Computed values

We ran r²SCAN on Al$_{3}$CuMn$_{3}$Si (Amm2, orthorhombic) and found that its net moment is 0.0 μB/atom.

We ran r²SCAN on TiHfSr$_{2}$O$_{6}$ (Pc, monoclinic) and found that its net moment is 0.0 μB/atom.

When MgInAsTe (P-3m1) is calculated with r²SCAN+rVV10, the net moment is 0.0 μB/atom.

When WTaN (P4/nmm, tetragonal) is calculated with r²SCAN, the net moment is 0.0 μB/atom.

When Mg$_{3}$Sr$_{2}$Se$_{5}$ (R-3m, rhombohedral) is calculated with r²SCAN+rVV10, the net moment is 0.0 μB/atom.

We ran LDA on LiCsB$_{2}$C$_{14}$ (Pmmm, orthorhombic) and found that its net moment is 0.0 μB/atom.

When TiHf$_{3}$RbN$_{5}$ (R3m, rhombohedral) is calculated with r²SCAN, the net moment is 0.0 μB/atom.

We ran r²SCAN on Ir$_{18}$CuO$_{40}$ (Pmm2, orthorhombic) (remark: the magnetic order is undecided) and found that its net moment is 0.0 μB/atom.

When K2Ag3Cd (P63/mmc) is calculated with r²SCAN+rVV10, the net moment is 0.0 μB/atom.

When Zr$_{3}$B$_{2}$N$_{2}$ (R-3m, rhombohedral) is calculated with r²SCAN, the net moment is 0.0 μB/atom.

We ran r²SCAN on CoMn (P4/mmm, tetragonal) and found that its net moment is 0.5 μB/atom.

When V$_{2}$TiO$_{7}$ (C2/c, monoclinic) is calculated with r²SCAN, the net moment is 0.0 μB/atom.

When Ni(HCO$_{2}$)$_{2}$·2H$_{2}$O (P2$_{1}$/c, monoclinic) is calculated with r²SCAN+U, the net moment is 0.0 μB/atom.

We ran optB86b-vdW on RbK3Cu4Se4 (P-3m1) and found that its net moment is 0.0 μB/atom.

When CoPa (Cmcm, orthorhombic) is calculated with r²SCAN, the net moment is 0.0 μB/atom.

When Ba3Ta4O12 (P4/mmm) is calculated with r²SCAN, the net moment is 0.0 μB/atom.

When Se$_{8}$O$_{15}$ (C2, monoclinic) is calculated with r²SCAN, the net moment is 0.0 μB/atom.

In experiments on PtFe3N (Pm-3m), the saturation moment per atom is 1.55 μB. We ran r²SCAN on gamma′-PtFe$_{3}$N and found that its net moment is 1.7 μB/atom.

When Na$_{2}$InTiP$_{3}$O$_{12}$ (Cc, monoclinic) is calculated with r²SCAN+rVV10, the net moment is 0.0 μB/atom.

When ordered Hf$_{0.25}$Ti$_{0.75}$O$_{2}$ (P2/c, monoclinic) is calculated with r²SCAN+rVV10, the net moment is 0.0 μB/atom.

We ran r²SCAN on P2O5 (P41212) and found that its net moment is 0.0 μB/atom.

We ran r²SCAN on Zr$_{3}$CaN$_{3}$H (Pm-3m, cubic) (remark: the magnetic order is undecided) and found that its net moment is 0.1 μB/atom.

We ran r²SCAN on Nd$_{8}$PaO$_{32}$As$_{7}$ (P1, triclinic) (remark: 4f moments left out) and found that its net moment is 0.0 μB/atom.

We ran r²SCAN on Pd$_{2}$CaO$_{5}$ (P-1, triclinic) and found that its net moment is 0.0 μB/atom.

When TiPt$_{2}$Ba$_{3}$O$_{9}$ (P6$_{3}$/mmc, hexagonal) is calculated with r²SCAN, the net moment is 0.0 μB/atom.

We ran HSE06 on TaTi$_{2}$O$_{5}$N (I4$_{1}$md, tetragonal) and found that its net moment is 0.0 μB/atom.

We ran r²SCAN on Fe$_{4}$ZrSc (F-43m, cubic) and found that its net moment is 1.2 μB/atom.

We ran r²SCAN+rVV10 on CdAgPt$_{2}$ (R-3m, rhombohedral) and found that its net moment is 0.0 μB/atom.

When tetragonal Nb$_{5}$Ge$_{3}$ is calculated with MS2, the net moment is 0.0 μB/atom.

When tetragonal spinel Rh$_{2}$CuO$_{4}$ is calculated with r²SCAN+U, the net moment is 0.1 μB/atom.

When LaBa$_{2}$CsGe$_{4}$ (Pmmn, orthorhombic) is calculated with r²SCAN (remark: the magnetic order is undecided), the net moment is 0.1 μB/atom.

When calcite-type SrCO3 (R-3c) is calculated with HSE06, the net moment is 0.0 μB/atom.